- Ga0.375In0.625As/In0.3125Al0.6875As0.5P0.5 interface, (001) orientation, at the in-plane lattice constant of InP: HSE06 + SOC conduction band discontinuity ΔEc (positive if higher in In0.3125Al0.6875As0.5P0.5) 0.735 eV, valence band discontinuity ΔEv (positive if higher in Ga0.375In0.625As) 0.404 eV, calculated band gap Eg of Ga0.375In0.625As 0.536 eV, calculated band gap Eg of In0.3125Al0.6875As0.5P0.5 1.67 eV
- InAs/GaSb interface, (110) orientation, at the in-plane lattice constant of GaSb: HSE06 + SOC conduction band discontinuity ΔEc (positive if higher in GaSb) 0.931 eV, valence band discontinuity ΔEv (positive if higher in InAs) -0.591 eV, calculated band gap Eg of InAs 0.253 eV, calculated band gap Eg of GaSb 0.593 eV [experiment: the interface of GaSb with InAs: valence band offset 0.51 eV (GaSb's edge is the higher, (100) face, derived from measured 0.150 eV band overlap, superlattice optical absorption); the interface of InAs with GaSb: conduction band offset 0.88 eV (GaSb's edge is the higher, 300 K)]
- Ga0.125In0.875As/In0.5Al0.375Ga0.125As interface, (001) orientation, at the in-plane lattice constant of In0.625Al0.375As: HSE06 + SOC conduction band discontinuity ΔEc (positive if higher in In0.5Al0.375Ga0.125As) 0.503 eV, valence band discontinuity ΔEv (positive if higher in Ga0.125In0.875As) 0.251 eV, calculated band gap Eg of Ga0.125In0.875As 0.362 eV, calculated band gap Eg of In0.5Al0.375Ga0.125As 1.12 eV
- In0.1875Ga0.8125Sb/Al0.6875Ga0.3125Sb on GaSb(001): HSE06 + SOC conduction band discontinuity ΔEc (positive if higher in Al0.6875Ga0.3125Sb) 0.546 eV, valence band discontinuity ΔEv (positive if higher in In0.1875Ga0.8125Sb) 0.364 eV, calculated band gap Eg of In0.1875Ga0.8125Sb 0.425 eV, calculated band gap Eg of Al0.6875Ga0.3125Sb 1.34 eV
- Ge0.53125Si0.46875/Si interface, (001) orientation, at the in-plane lattice constant of Si0.75Ge0.25: HSE06 + SOC conduction band discontinuity ΔEc (positive if higher in Si) -0.344 eV, valence band discontinuity ΔEv (positive if higher in Ge0.53125Si0.46875) 0.426 eV, calculated band gap Eg of Ge0.53125Si0.46875 0.879 eV, calculated band gap Eg of Si 0.961 eV
- Ge/Ge0.3125Si0.6875 interface, (110) orientation, at the in-plane lattice constant of Si0.375Ge0.625: HSE06 + SOC conduction band discontinuity ΔEc (positive if higher in Ge0.3125Si0.6875) -0.231 eV, valence band discontinuity ΔEv (positive if higher in Ge) 0.593 eV, calculated band gap Eg of Ge 0.602 eV, calculated band gap Eg of Ge0.3125Si0.6875 0.964 eV
- Ga0.625In0.375As/AlAs interface, (001) orientation, at the in-plane lattice constant of AlAs: HSE06 + SOC conduction band discontinuity ΔEc (positive if higher in AlAs) 0.460 eV, valence band discontinuity ΔEv (positive if higher in Ga0.625In0.375As) 0.719 eV, calculated band gap Eg of Ga0.625In0.375As 0.813 eV, calculated band gap Eg of AlAs 1.99 eV
- Ge/AlP0.5625As0.4375 interface, (110) orientation, at the in-plane lattice constant of GaAs: HSE06 + SOC (remark: this method failed a lab check: barrier for electrons) conduction band discontinuity ΔEc (positive if higher in AlP0.5625As0.4375) -0.154 eV